Calculated properties

## [In(HO2)(OH)(H2O)4]⁺(aq), octahedral, singlet, ligand bound by 1 O, protonated at O; ligand, in any protonation state: peroxide
ωB97M-V/SMD//B3LYP-D4 with 12 explicit outer waters results
total IAO charge on the outer water molecules: 0.31 e